Simulation summary

Task: estimate the DFT-LDA result for ordered Li2Mg0.5Cd0.5CoN2 in Pm, no. 6 (remark: not the ground state).
Answer: magnetic moment per atom 0.28 Bohr magnetons per atom

Task: estimate the HSE06 hybrid DFT result for the (110) surface plane of Ta2MnFe in P4/mmm, no. 123 (d_slab = 4.3 Å).
Answer: magnetic moment per atom 0.66 Bohr magnetons per atom

Task: estimate the v2-sregTM result for the (001) surface plane of VNbO4 in P2/c, no. 13 (d_slab = 5.0 Å).
Answer: magnetic moment per atom 0.33 Bohr magnetons per atom

Q: What does optB88-vdW give for a thin film exposing the (110) face of YSc2Cu (roughly 8 angstroms thick, using the ordered phase's crystallographic axes, outermost scandium atoms replaced by hafnium)?
A: The magnetic moment per atom is 0.01 Bohr magnetons per atom.